Computed values

[HSE06 ΔSCF on r2SCAN+rVV10 geometries] NH₂/NH-terminated β-Si₃N₄(0001) with 6.0 NH₂ nm⁻² and 6.0 NH nm⁻², C atom (in a molecule with no bond to the surface; bonded to 2 H, N and C; C-N 1.46 Å, C-C 1.52 Å) of intact adsorbed Ta(NtBu)(NEt2)3, coverage 0.67 per nm² (remark: its lab check passed, but had no case like this): E_B(C 1s) (adsorbate-free surface E_vac = 0, calibrated to one experimental line) = 289.46 eV
[PBEsol ΔSCF on r2SCAN+rVV10 geometries] a-HfO₂ (6.7 F/nm²), C atom (bonded to 2 H, C and Zn) of intact adsorbed ZnEt2, coverage 0.84 per nm² (remark: its lab check passed, but had no case like this; one small patch, and a learned potential made the glass; the surface is metastable, as it has a lower form; a bond of the surface opens): E_B(C 1s) (adsorbate-free surface E_vac = 0, calibrated to one experimental line) = 289.31 eV
[HSE06 ΔSCF on r2SCAN+rVV10 geometries] α-cristobalite SiO2(101) with 2.4 OSiMe3 and 2.4 OH per nm², C atom (in a molecule with no bond to the surface; bonded to 2 H and 2 C) of intact adsorbed (3-aminopropyl)triethoxysilane, coverage 0.61 per nm² (remark: its lab check passed, but had no case like this; one of several forms of this termination): E_B(C 1s) (adsorbate-free surface E_vac = 0, calibrated to one experimental line) = 289.74 eV